Computed values

Compound & Space group & Theory & Result \\
\hline
hexagonal YRuSi & P-6m2 & hybrid DFT (HSE06) & electronic density of states near the Fermi level (within about 0.2 eV) 0.598 states/eV per atom; average electron speed at the Fermi level 4.747 10⁵ m/s \\
trigonal Cd6S5Se & P31m & PET-OMat-S (machine-learned potential) & volume per atom 27 Å³/atom \\